Computed values

- CaBa2NAs [P4/mmm]: PET-OMat-S (machine-learned potential) E_f -0.8 eV/atom
- CuRb2Br7 [I4/mmm]: PET-MAD-S 1.6 (machine-learned potential) E_f -1.1 eV/atom